We ran rev-vdW-DF2 on SiH4 on Si-terminated NbSi2(10-12) with 13.7 preadsorbed Si atoms per nm² (surface cell area 1.53 nm²) (remark: this method missed its lab check on clean surfaces; an adsorbed state may be short-lived; the layer has a lower arrangement that the search missed; it binds differently on the clean surface) and found that its adsorption energy relative to that on the clean surface (positive = destabilized) is 0.56 eV.

We ran DFT (r2SCAN) on Zn-on-Hf substitutional defect near the amorphous HfO2/amorphous In3GaZn2O8 heterointerface (at a depth of 2.0 Å in amorphous HfO2 from interface 1, 8-fold coordinated by O) (remark: one site in one model; one charge is only metastable; includes a wider rearrangement of the stack; involves a charge at which the stack's own anions bond to each other; the same calculation in HSE06 missed its lab check) and found that its trap energy ET − EV for the +1/0 transition, with respect to the a-In3GaZn2O8 valence band is -0.09 eV.

When a Ga atom (bonded to 4 O; 3.76 Å from the defect) at two interstitial H from a split H2 (charge 0; as one H on metal and a hydroxyl; the metals nearest to either H are Zn at 1.6 Å, Zn at 1.9 Å, Ga at 2.3 Å, Zn at 2.5 Å and In at 2.7 Å) in amorphous In-Ga-Zn oxide (In:Ga:Zn = 3:1:2) is calculated with DFT (r2SCAN) (remark: such values missed their lab check; a learned potential made the glass; includes a lasting rearrangement of the glass), the quadrupole interaction constant C_Q of the ⁷¹Ga nucleus is -15.2 MHz and the asymmetry parameter of the nuclear quadrupole interaction is 0.89.

When vanadium diffusing interstitially in Ta2N (P-31m, No. 162) is calculated with DFT (r2SCAN), the Q_Bader(V), lowest-energy state is 0.20 e, the magnetic moment of V in the lowest-energy state is 0 Bohr magnetons, the relaxation volume Ω_rel of the lowest-energy state is 19.4 Å³, the minimum V-N distance in the ground state is 1.95 Å and the minimum V-Ta distance in the ground state is 2.15 Å.

We ran HSE06 on r2SCAN geometries on an added germanium atom in amorphous SiO2 with OH/Si = 1/6 (net charge 0, mean of per-cell minimum-energy sites) (remark: not checked against measurements; the glass is a bond-switching model) and found that its solution energy with a gas-phase Ge atom as reference is -2.38 eV.

We ran DFT-PBEsol on the band of the Si-H stretch of SiH2 bonded to N and O (the lower in wavenumber of 2 such; one mode per cell) at the reacting site before the step O-SiH2(NEt2)* + H2O → O-SiH2(OH)* + HNEt2 (earlier: SiH2(NEt2)2 binds at O-H and loses NEt2 as HNEt2) on InGaZnO4 (amorphous, surface OH: 6.9 nm⁻²) (cell area 1.2 nm²) (remark: such values missed their lab check in r2SCAN+rVV10; one small patch, and a learned potential made the glass) and found that its harmonic wavenumber is 2052 cm⁻¹.

We ran rev-vdW-DF2 on the band of the wag of CH2 bonded to two C (mixed with the bend of CH bonded to two C and Ru; C-C stretch of CH bonded to two C and Ru; one mode per cell) at the reacting site after the step N-H* + Ru(EtCp)(dmpd) → N-Ru(EtCp)* + Hdmpd (dmpd = 2,4-dimethylpentadienyl) on β-Si3N4(0001) with 6.0 NH2/nm² and 6.0 NH/nm² (cell area 1.5 nm²) (remark: such values missed their lab check in r2SCAN+rVV10; the product may have lower forms) and found that its harmonic wavenumber is 1298 cm⁻¹.

When an ordered monolayer of the carboxylic acid C13H23F3O2 (R-COOH → RCOO* + H*, R = 12,12,12-trifluorododecyl, H* on a surface anion) on bare rutile SnO2(110) (Γ = 2.33 molecules nm⁻², 1/cell) is calculated with BEEF-vdW on rev-vdW-DF2 geometries (remark: not checked against measurements; sensitive to the slab's thickness), the ΔE_rxn per molecule (vs uncoated surface + gas, negative if favourable) is -3.07 eV.

We ran harmonic transition-state theory on rev-vdW-DF2 on the reaction Hf(MeCp)2(NH)* + H* → Hf(MeCp)(NH)* + MeCpH* on Hf/N-terminated HfN(100) (MeCpH: 1-methylcyclopentadiene) (remark: this method missed its lab check on barriers; an adsorbate's ring lies on the surface, and has nearly left its metal; the barrier may be far too high, as the path may not begin at the reactant's lowest pose; only an estimate, as no saddle converged) and found that its log10 of the forward rate constant in s⁻¹ at 200 °C, per site at unit coverages is -3.9, its log10 of the forward rate constant in s⁻¹ at 300 °C, per site at unit coverages is -0.9 and its log10 of the forward rate constant in s⁻¹ at 400 °C, per site at unit coverages is 1.2.

We ran r2SCAN+rVV10 on one Kr atom in hydrogenated amorphous silicon, with 10% H (modelled as H12Si108) (at one cell's bottleneck, in a ring of 16 Si atoms, centred 1.36 Å from the nearest atom of the undisturbed glass, closest contact Kr to H 2.31 Å) (remark: a learned potential made the glass) and found that its jump length across the barrier is 5.8 Å, its max. net displacement of a matrix atom in the diffusion jump is 0.4 Å, its single-hop migration barrier from the shallower site (coarser settings) is 1.85 eV and its Em of that single hop from its lower-energy site (coarser settings) is 2.17 eV.

When an isolated Ni adatom on monolayer WSe2 under 3% biaxial tensile strain is calculated with rev-vdW-DF2 (remark: the same calculation in r2SCAN+rVV10 missed its lab check on barriers; the adatom is metastable, as it's lower once it enters or rearranges the surface), the surface migration energy by the hopping mechanism, easiest direction is 0.893 eV.

When HF attack in aqueous solution that breaks the Si–Si bond of the silicon model compound SiH3-SiH3 (1 explicit waters beyond the reactants, c(etchant) = 1 mol/L, direct, no adduct) is calculated with PBE0-D3(BJ)/SMD//B3LYP-D4 (remark: this method missed its lab check), the ΔGRC relative to isolated reactants (T = 25 °C) is 26.7 kJ/mol and the relative free energy of the product complex (PC) at 25 °C, with the sum of the isolated reactants set to zero is -44.2 kJ/mol.

We ran HISS on Nb on Zr's site in monoclinic ZrO2 (P21/c) (net spin 1 μB at charge 0 and 2 μB at charge -1) (remark: such values missed their lab check) and found that its ΔE_rel at q = 0, initial geometry q = -1 is 1.00 eV, its HR factor, q = 0, starting at the q = -1 geometry is 15, its 1D effective phonon energy ħΩ, charge 0, 0/-1 CCD is 59 meV, its ΔE_rel at q = -1, initial geometry q = 0 is 0.98 eV, its HR factor, q = -1, starting at the q = 0 geometry is 16 and its 1D effective phonon energy ħΩ, charge -1, 0/-1 CCD is 57 meV.

We ran r2SCAN+rVV10//rev-vdW-DF2 on the reaction CH3CH(CH2)CH3* → CH3C(CH2)CH3* + H* on Al-terminated θ-CuAl2(001) precovered with 2.7 (Cp) per nm² (surface cell area 1.83 nm²) (remark: not checked against measurements; the layer rearranges into a higher form than its reference, and a lower one may exist) and found that its reaction energy for separately adsorbed reactants and products is -0.26 eV.

When a vacuum-separated Hf0.5Zr0.5O2 (100) slab containing 6 cation planes and constructed from the non-centrosymmetric orthorhombic structure (space group Pca2_1) (polarization on c, alternating Hf and Zr layers, (1×2) cell, bare surfaces, 1 Be-for-Hf substitution and 1 O vacancy per 51 Å² cell, dopants in the middle layers) is calculated with PBEsol on r2SCAN+rVV10 geometries (remark: not checked against measurements; the doped film is only metastable; includes a rearrangement of a face), the solution energy per Be from wurtzite-type (B4) BeO, precipitating monoclinic HfO2 is 2.910 eV per Be.

When an N atom (in C16H40N4Ta, which has no bond to the surface; bonded to C and Ta) of reacted Ta(NtBu)(NEt2)3 (turned into C16H40N4Ta (with H from the slab, with no bond to the surface)) on Ru(0001), with a full layer of H in fcc hollows (coverage 0.63 per nm²) is calculated with RPBE ΔSCF on r2SCAN+rVV10 geometries (remark: not checked against measurements; other products may be lower; the hole is probably overscreened in this small cell; a charge-transfer final state, so the main line may lie higher), the core-level N 1s binding-energy shift (relative to N bonded to C and Ta in gaseous Ta(NtBu)(NEt2)3, after adding the adsorbate-free surface's work function) is 1.31 eV.